DFT results

rutile TiO2 with 1 Zn for Ti and 2 Ta for Ti in 8 formula units, lowest arrangement found, stress-free, space group Imm2, the ideal rutile cell's axes a ≤ b
functional: PBEsol
remark: not checked against measurements
lattice parameter along the a axis: 4.651 angstrom
b: 4.651 angstrom
lattice parameter c: 2.983 angstrom
volume per f.u.: 32.27 Å^3
largest deviation of α, β or γ from 90°: 0.3 °

oxygen-vacancy–fluorine complex near the interface of an amorphous Al$_{2}$O$_{3}$ film on amorphous InGaZn$_{4}$O$_{7}$, 2.2 Å into the amorphous InGaZn4O7 from interface 1
functional: r2SCAN
remark: one site in one model; not checked against measurements
E$_{b}$(F) at constant q = +1 (vs. free F atom, E$_{b}$ > 0 means bound): 6.25 eV
F binding energy with E$_{F}$ at the conduction band edge of a-InGaZn$_{4}$O$_{7}$ (free-atom reference, positive = bound): 5.64 eV

wurtzite AlN with Sc on 16.7% of the cation sites, (0001) film at -1% biaxial strain, one quasi-random Al40Sc8N48 cell
functional: r2SCAN+rVV10
mean BEC of Al perpendicular to c: 2.58 e
mean Z*$_{33}$ of Al (3 ∥ c): 2.70 e
mean BEC of Sc perpendicular to c: 2.98 e
mean Z*$_{33}$ of Sc (3 ∥ c): 3.20 e
mean BEC of N perpendicular to c: -2.64 e
mean Z*$_{33}$ of N (3 ∥ c): -2.79 e

free-standing wz-ZnO(0001) (bulk space group P6_3mc, thickness of 6 cation layers), 2×2 cell, with 2 × (Cl⁻ added on the positive face and H⁺ added on the negative face) per 36 Å² cell
functional: PBEsol on r2SCAN+rVV10 geometries
remark: not checked against measurements; sensitive to the arrangement of H
vacuum level of the positively polarized surface relative to the negatively polarized surface: 2.35 eV

the reaction cyclo[CCCH2CHCHCHCHCH]* → cyclo[CCCHCHCHCHCHCH]* + H* on Si-terminated IrSi(011) (axes b < a < c)
functional: harmonic transition-state theory on optB88-vdW//rev-vdW-DF2
remark: the same calculation in rev-vdW-DF2 missed its lab check on barriers; the barrier may be far too high, as the path may not begin at the reactant's lowest pose
decadic logarithm of the forward rate coefficient in s⁻¹ at 200 °C: -1.9
decadic logarithm of the forward rate coefficient in s⁻¹ at 300 °C: 0.9
decadic logarithm of the forward rate coefficient in s⁻¹ at 400 °C: 2.8
log10(k$_{rev}$/s⁻¹) at 300 °C, per site at unit coverages: 6.4

IGZO (space group P2/m, no. 10), Zn antisite on the Ga site, Ga and Zn ordered in rows, charge +1, spin 1, about Cs symmetry, nucleus: O with 1 Ga at 1.93 Å and 2 Zn at 2.05 to 2.08 Å, with the most spin, mean of 2 alike
functional: HSE06
¹⁷O HFC principal value A$_{ii}$ (lowest in magnitude): 31.3 MHz
intermediate-magnitude principal value of the ¹⁷O hyperfine tensor: 31.6 MHz
principal component of A(¹⁷O) with the largest absolute value: -139 MHz
core contribution to the ¹⁷O Fermi contact term: 49.1 MHz

lone Cu atom on free-standing graphene with a divacancy edge-decorated by one H per rim atom (4 rim atoms)
functional: HSE06+rVV10 on r2SCAN+rVV10 geometries
remark: the same calculation in r2SCAN+rVV10 missed its lab check
binding strength at the deepest site, measured from the isolated atom (positive if bound): 0.63 eV
E$_{TS}$ − E$_{free}$ atom for penetration through the sheet: 0.59 eV
energy of the most strongly bound site measured from the adatom state on the pristine sheet: -0.37 eV
relative energy of the pass-through transition state (zero: adatom on pristine sheet): 0.85 eV

O vacancy with added S near the amorphous SiO$_{2}$/amorphous InGaZnO$_{4}$ interface (model 2), 6.6 Å into the amorphous InGaZnO4 from interface 1
functional: HSE06
remark: one site in one model; shallow levels aren't counted
lowest-formation-energy charge state with the Fermi level at the valence band edge of amorphous InGaZnO$_{4}$: 2 e
q at E$_{F}$ = E$_{CBM}$ of amorphous InGaZnO$_{4}$: 0.00 e

clean AlN(10-10), C atom (bonded to 3 H and C) of intact adsorbed EtOH, coverage 1.08 per nm²
functional: r2SCAN+rVV10
remark: at best metastable, as a reacted form is lower
shortest C–H bond: 1.09 angstrom
d$_{max}$(C–H): 1.10 angstrom
interatomic distance between bonded C atoms: 1.51 angstrom
vertical distance above the highest heavy atom of the adsorbate-free surface: 2.9 angstrom

Al-terminated L12 Al3Sc(100) under a thin melt-quenched Al2O3 layer, layer of 49 atoms per nm², mean of 2 samples, 134 Å² surface cell
functional: LAK + Boltzmann transport
remark: the same calculation in r2SCAN missed its lab check on pure metals; a learned potential made the layer
non-specularity 1 − p of electron scattering (0 if specular): 0.795
dρ/d(1/t) per surface in the thick-film limit: 21.37 μΩ cm nm

1T-HfS2 (space group P-3m1), B on Hf's site, with the pure elements as reservoirs
functional: rev-vdW-DF2 with HSE06 band edges
remark: not checked against measurements
formation energy (E$_{F}$ = E$_{g}$/2): 5.34 eV
favored charge state for the Fermi level at the gap center: -1 e

gaseous triethylphosphine (PEt3), C atom (bonded to 2 H, C and P; one of 3 alike), isolated molecule
functional: r2SCAN ΔSCF on r2SCAN+rVV10 geometries
C 1s binding energy (referenced to the vacuum level, calibrated to one measured line): 290.13 eV
C 1s BE shift from C with 4 bonded H neighbors in CH$_{4}$ vapor: -0.71 eV
initial-state C 1s chemical shift referenced to C bonded to 4 H atoms in the free CH$_{4}$ molecule: 0.55 eV
final-state contribution to the C 1s core-level shift relative to C bonded to 4 H in gas-phase CH$_{4}$: -1.26 eV